First-principles data

| Crystal | System | Functional | Remark | Result |
|---|---|---|---|---|
| clean (110)-oriented molybdenum surface | one impact of a neutral 50 eV Ar atom, normal impact on a slab at 0 K, aimed 0.1 Å away from the topmost Mo, with a top Mo atom 0.10 Å off the incident axis and another Mo, 2.1 Å deep, 1.47 Å off it, signed depth from the topmost host atom, negative outward | r2SCAN molecular dynamics | one trajectory, not a mean | depth z of the projectile 28.3 fs into the simulation -1.44 Å; depth z of the projectile 38.2 fs into the simulation -2.12 Å; depth z of the projectile 46.9 fs into the simulation -2.75 Å; depth z of the projectile 55.6 fs into the simulation -3.38 Å; depth z of the projectile 64.3 fs into the simulation -4.01 Å |
| HfO$_2$(-111) (monoclinic, fluorinated, 18.3 F/nm²) | one impact of a neutral 35 eV Ar atom, incident normally, aim point 0.1 Å from the uppermost atom, F, path passing F 1.8 Å above the top at 0.08 Å and Hf at the top at 0.69 Å, slab at 0 K, depth is distance below the host's highest atom, negative above it | r2SCAN molecular dynamics | one trajectory, not a mean | depth z of the projectile 82.7 fs into the simulation -2.87 Å; depth z of the projectile 124 fs into the simulation -3.22 Å; depth z of the projectile 166 fs into the simulation -3.57 Å |
| rearranged form of amorphous SiO2 with F | one impact of a neutral 5 eV Cl atom, incident along the normal, on a line that passes 0.56 Å from F 1.4 Å below the top and 0.92 Å from Si 2.3 Å below the top, slab at 0 K, depths below the host's highest atom, negative above it | r2SCAN molecular dynamics | one trajectory, not a mean; a learned potential made the glass | depth z of the projectile 124.2 fs into the simulation 0.94 Å; depth z of the projectile 166.2 fs into the simulation 1.00 Å; depth z of the projectile 250.2 fs into the simulation 0.31 Å; depth z of the projectile 280.2 fs into the simulation -0.33 Å; depth z of the projectile 304.2 fs into the simulation -0.94 Å; depth z of the projectile 352.2 fs into the simulation -2.16 Å |
| initially adsorbate-free p(2×2) asymmetric-dimer Si(100) slab with Cl added at an areal density of 10.2 nm⁻² | one impact of a neutral 25 eV Xe atom, at normal incidence onto a 0 K slab, aimed 0.1 Å from the highest Si, flight line 1.85 Å from Cl (1.0 Å above the top) and 0.10 Å from Si (at the top), depth below the top host atom, heights above it negative | r2SCAN molecular dynamics | one trajectory, not a mean | depth z of the projectile 1.3 fs into the simulation -4.65 Å; depth z of the projectile 11.6 fs into the simulation -4.03 Å; depth z of the projectile 22.3 fs into the simulation -3.38 Å; depth z of the projectile 33.5 fs into the simulation -2.74 Å; depth z of the projectile 46 fs into the simulation -2.10 Å; depth z of the projectile 51.9 fs into the simulation -1.86 Å |